First-principles data

At the rev-vdW-DF2 level, cyclo[C(CH2CH3)CH2CH2CH2CH] adsorbed on Al-terminated Ni2Al3(10-11) shows a shortest C-Al distance (adsorbate C, surface Al) of 2.03 Å and a longest intra-adsorbate C-C bond length of 1.58 Å.